First-principles data

NiIrSn2 (P-3m1) / DFT (r2SCAN) / Ni 3d orbital occupancy per atom 8.9 / occupied Ni 3d band centre relative to EF -1.91 eV / Ir 5d orbital occupancy per atom 8.2 / occupied Ir 5d band centre relative to EF -2.67 eV / Sn 5s orbital occupancy per atom 1.5 / occupied Sn 5s band centre relative to EF -7.63 eV
Ga₃Rh₄Y₂Zn (P4̄m2) / DFT (r2SCAN) / distance between the nearest rhodium and gallium atoms 2.42 angstrom / distance between the nearest rhodium and zinc atoms 2.47 angstrom / distance between the nearest yttrium and rhodium atoms 3.17 angstrom
Ag₂CuSe₄Te (I4̄) / r2SCAN+rVV10 / CIELAB lightness 68 / a* value 4 / CIELAB b* 6 / chroma C* 7
AgCoCr₄Se₈ (F4̄3m) / DFT (r2SCAN) / average Bader volume of Ag 21.7 Å3 / average Bader volume of Co 14.7 Å3 / average Bader volume of Cr 10.8 Å3 / average Bader volume of Se 26.8 Å3
Ga3Al13 (Amm2) / DFT (r2SCAN) / real part of the relative permittivity at 633 nm -60 / imaginary part of the relative permittivity at 633 nm 31
Na2Nb4O11 (Cc) / r2SCAN shifted to the HSE06 gap / direct absorption onset at α = 1 μm⁻¹ 4.53 eV / calculated absorption onset relative to the band gap 0.26 eV / direct absorption onset at α = 10 μm⁻¹ 4.68 eV / direct absorption coefficient at 589 nm 0.00 per μm / photovoltaic efficiency limit of a 0.5 μm film from direct optical transitions 0.0 %
Ba₃Ga₄Zn₄ (Immm) / DFT (r2SCAN) / real part of the relative permittivity at 633 nm -2.6 / imaginary part of the relative permittivity at 633 nm 12
ordered Rb₀.₅K₁.₅InCl₃ (C2/m) / r2SCAN+rVV10 shifted to the HSE06 gap / direct absorption onset at α = 1 μm⁻¹ 4.27 eV / calculated absorption onset relative to the band gap 0.07 eV / direct absorption onset at α = 10 μm⁻¹ 4.43 eV / direct absorption coefficient at 589 nm 0.00 per μm / photovoltaic efficiency limit of a 0.5 μm film from direct optical transitions 0.0 %
Ba₃NpO₉Sc₂ (P3̄m1) / DFT (r2SCAN) / volume per atom 14.8 Å^3/atom
F₆FrW (C2/c) / hybrid DFT (HSE06) / calculated direct gap Eg^dir 2.16 eV
Heusler Ag₂InY / DFT (r2SCAN) / unscreened Drude plasma energy 4.88 eV / energy of the lowest plasmon mode 11.59 eV / LSPR quality factor −ε′/ε″ (λ = 633 nm) 0.02 / solar-weighted absorptance of an optically thick sample 43 % / luminous transmittance of a 10 nm thick film 24 % / absorptive part ε2 of the interband dielectric function averaged from 800 to 2500 nm 19
FeW₂ (I4/mcm) / DFT (r2SCAN) / real part of the relative permittivity at 633 nm 7.9 / imaginary part of the relative permittivity at 633 nm 35